Simulation summary

SrCuSb (#194), holes / HSE06 + spin-orbit coupling / highest power factor over relaxation time (300 K): 2.3 ×10¹⁰ W/(m K² s) / highest power factor over relaxation time (600 K): 8.3 ×10¹⁰ W/(m K² s) / highest power factor over relaxation time (900 K): 17 ×10¹⁰ W/(m K² s)
Hf2N2Se (#194) / r²SCAN / energy above hull: 0.0 meV/atom / cohesive energy: 6.86 eV/atom / density: 10.32 g/cm³ / formation energy with spin-orbit coupling: -1.889 eV/atom
Li2SO4·H2O (#4) / r²SCAN / elastic constant (C11): 57.8 GPa / elastic constant (C12): 13.4 GPa / elastic constant (C13): 22.1 GPa / elastic constant (C22): 55.9 GPa / elastic constant (C23): 17.8 GPa / elastic constant (C33): 57.8 GPa
BaMgSnTe3 (P21/m) / HSE / electronic permittivity: 7.60 / refractive index: 2.76 / birefringence: 0.410 / reflectance below the gap: 0.219 / electronic polarisability: 36.2 Å³ per formula unit
Ge2SiS4 (#14), electrons / HSE06 + spin-orbit coupling / Seebeck coefficient at 900 K (doping 1e+18 per cm³): -744 μV/K / Seebeck coefficient at 900 K (doping 1e+19 per cm³): -546 μV/K / Seebeck coefficient at 900 K (doping 1e+20 per cm³): -348 μV/K / Seebeck coefficient at 900 K (doping 1e+21 per cm³): -153 μV/K
TlPt2Se3 (#164), at 300 K / r²SCAN / frequency below which heat is carried (50%): 27 cm-1 / frequency below which heat is carried (90%): 142 cm-1
AgAuF6 (R-3), electrons / HSE06 + spin-orbit coupling / highest power factor over relaxation time (300 K): 24 ×10¹⁰ W/(m K² s) / highest power factor over relaxation time (600 K): 61 ×10¹⁰ W/(m K² s) / highest power factor over relaxation time (900 K): 85 ×10¹⁰ W/(m K² s)
Y2CoCrO6 (P21/c) / r2SCAN+U (remark: without LO-TO splitting) / top optical phonon: 663 cm-1
CsNdTe2 (#166), at 300 K / r2SCAN+rVV10 / frequency below which heat is carried in 100 nm grains (50%): 43 cm-1 / frequency below which heat is carried in 100 nm grains (90%): 104 cm-1
EuCuSn2 (#63) / GGA-PBEsol / plasma energy (carriers by spin, each): 2.1 eV / states at Fermi level (carriers by spin, each): 0.28 per eV per atom / electron phonon coupling lambda (carriers by spin, each): 0.33 / transport electron phonon coupling (carriers by spin, each): 0.34
BaMn(AsO4)2 (#12) / r2SCAN+U / mean on site force constant (Ba): 76 N/m / mean on site force constant (Mn): 475 N/m / mean on site force constant (As): 746 N/m / mean on site force constant (O): 269 N/m
K2FeC4O4 (#70) / r²SCAN / vibrational free energy (50 K): 88 meV/atom / vibrational free energy (100 K): 84 meV/atom / vibrational free energy (200 K): 69 meV/atom / vibrational free energy (298 K): 46 meV/atom / vibrational free energy (600 K): -58 meV/atom / vibrational free energy (1000 K): -247 meV/atom
Fe(C4H4N8)(SCN)2·2H2O (P-1) / r2SCAN+rVV10 and r2SCAN / mean longitudinal polar phonon: 46 meV
Ca(HSeO3)2·H2O (#2), holes / HSE06 + spin-orbit coupling (remark: The holes are so heavy that they may hop rather than move in bands, which the calculation assumes) / Seebeck coefficient at 900 K (doping 1e+18 per cm³): 785 μV/K / Seebeck coefficient at 900 K (doping 1e+19 per cm³): 587 μV/K / Seebeck coefficient at 900 K (doping 1e+20 per cm³): 388 μV/K / Seebeck coefficient at 900 K (doping 1e+21 per cm³): 186 μV/K
CdZnSn2As4 (#82), at 300 K / r2SCAN+rVV10 / frequency below which heat is carried in 100 nm grains (50%): 46 cm-1 / frequency below which heat is carried in 100 nm grains (90%): 111 cm-1
MgTiNi2Bi2 (#122) / r²SCAN / strongest infrared line: 232 cm-1 / strongest infrared line's intensity: 625 km/mol / total infrared intensity: 1915 km/mol / highest polar longitudinal frequency: 258 cm-1